Computed values

compound & symmetry & system & method & remark & result \\
\hline
SnGeBi4Te8 & - & sheet & PBE+D3(BJ) & doubtful & electron affinity 5.02 eV \\
TaWC$_{2}$ & R$\bar{3}$m & - & LDA & - & average volume per atom 10.5 A^3/atom \\
InGa$_{3}$Se$_{3}$S & P3m1 & - & r2SCAN+D4 & - & computed E$_{g}$ 1.11 eV \\
ZnCdIn$_{4}$Se$_{8}$ & C2 & - & r²SCAN & - & directionally averaged hole effective mass (harmonic mean) 0.339 m_e \\
RuCo$_{2}$TiSi$_{4}$ & R$\bar{3}$m & - & SevenNet-0 (machine-learned potential) & - & average volume per atom 12.5 A^3/atom \\
InAl2Sb3 & P3m1 & - & PBEsol & - & G$_{H}$ 26.21 GPa; Hill-averaged Young's modulus 67.04 GPa; c$_{11}$ 90.05 GPa; c$_{12}$ 33.14 GPa; c$_{13}$ 28.09 GPa \\
CuAu-I AlGaAs$_{2}$ & - & - & PET-OMAD-S (machine-learned potential) & - & enthalpy of formation -0.37 eV atom⁻¹ \\
PdSi & P2$_{1}$3 & - & PBEsol & - & density of states within about 0.2 eV of the Fermi energy 0.316 states/eV per atom; G$_{H}$ 28.88 GPa; Hill-averaged Young's modulus 82.08 GPa; c$_{11}$ 194.8 GPa; c$_{12}$ 162.1 GPa; c$_{44}$ 42.22 GPa \\